Crystal  System  Theory  Remark  Result
Al on the Si site at the (103)[010] symmetric tilt grain boundary in C11b MoSi₂  one segregated atom for every 0.99 nm² of boundary  r2SCAN  not checked against measurements  change in ideal work of separation per segregant atom, Rice-Wang thermodynamic model, segregant at its most favourable site on either fracture surface (negative if embrittling) 0.43 eV; change in work of separation per unit area (solute at its most stable site on either fracture surface) 0.07 J/m2; fracture-surface segregation energy, lowest over the sites of both surfaces, relative to substitutional solute in bulk MoSi₂ (negative = attractive) 0.02 eV
Pd segregated at the Σ9 (221)[1-10] symmetric tilt grain boundary in bcc Mo  one segregated atom for every 0.89 nm² of boundary  r2SCAN  only its sign was checked against measurements  change in ideal work of separation per segregant atom, Rice-Wang thermodynamic model, segregant at its most favourable site on either fracture surface (negative if embrittling) -0.47 eV; change in work of separation per unit area (solute at its most stable site on either fracture surface) -0.08 J/m2
W at the Ir(111)/TiN(111) coincidence interface with N-terminated TiN  1.02 nm² of interface per solute atom, surface cell ratio 16:13, relative rotation 13.9°, residual TiN strain 0.8% / 0.8%  PBEsol  the same calculation in r2SCAN missed its lab check; an idealized interface, with no sites tried inside the TiN  solute-induced change in the work of separation per solute atom in the Rice-Wang model, solute on the Ir side after fracture (negative = embrittling) 0.14 eV
W substituting for Ni at the Σ11 (113)[1-10] symmetric tilt grain boundary in fluorite NiSi2  one solute atom per 0.72 nm²  PBEsol  not checked against measurements; the cut leaves faces that lie above the crystal's plain ones  Δ(2γ_int) per solute atom in the Rice-Wang model, solute in the as-cleaved position (negative = embrittling) 1.32 eV